{"compound": "Sr₃SiO₅", "space_group": "P4/ncc", "system": "H atom occupying an O lattice site (5-fold site), 1 out of 20", "method": "DFT-HSE06", "calculated widest gap near the Fermi level [eV]": 4.256, "calculated gap between filled and empty levels [eV]": 0.609, "net spin moment of the cell [μB]": 1, "largest spin moment on one atom [μB]": 0.069}